r²SCANh gives Ti3SnO7 [P21/m] a formation energy of -3.0 eV atom⁻¹.
r²SCAN+rVV10 gives the (20-1) surface of Cu2In2Te3S [C2] a surface energy of 0.5 J m-2.
r2SCAN gives the (100) surface of TlGdTi2O6 [Pmc21] an E_vac − E_VBM of 4.6 eV.
r2SCAN gives Ba2Sc2SnS6 [#2] a bulk elastic modulus of 40 GPa.